a Si dangling bond (backed by two Si and one Ge) near the interface of HfO2/SiO2 on Si0.75Ge0.25(001) strained to Si, 0.4 Å into the Si0.75Ge0.25 from interface 1, the upper (001) face of Si0.75Ge0.25 against SiO2, total charge 0, reaction: Si-H + H2O → Si-OH + H2 | hybrid DFT (HSE06) (remark: one path at one site in one model; the products have a lower arrangement; not checked against measurements) | energy of the final state relative to the neutral passivated site alone and H2O in the gas: 0.09 eV
a Ge dangling bond (backed by three Ge) near the interface of GeO2 on Ge(001), 1.5 Å into the Ge from interface 2, total charge 0, reaction: Ge-H + H2O → Ge-OH + H2 | RPBE (remark: one path at one site in one model; the products have a lower arrangement; not checked against measurements) | energy of the final state relative to the neutral passivated site alone and H2O in the gas: 0.85 eV